Computed values

Crystal  Case  Theory  Remark  +2/0 CTL referenced to the VBM of amorphous Si$_{3}$N$_{4}$ [eV]
an N vacancy with added Cl near the interface of SiO2 on Si3N4  1.1 Å into the amorphous SiO2 from interface 1  DFT-r2SCAN  one site in one model; the same calculation in HSE06 missed its lab check  1.42